Computed values

crystal  system  method  remark  surface stress along the 5.27 Å cell edge (tensile positive) [N/m]  diagonal component of the surface stress tensor perpendicular to the 5.27 Å lattice vector (tension taken as positive) [N/m]  magnitude of the surface shear stress along the 5.27 Å cell edge [N/m]
a free-standing (110) film of 8 cation layers cut from monoclinic (P21/c) Hf0.5Zr0.5O2  Hf and Zr in alternate planes, with 1 HCl taken up on each face per 38 Å² cell  r2SCAN+rVV10  not checked against measurements  -1.15  0.62  0.07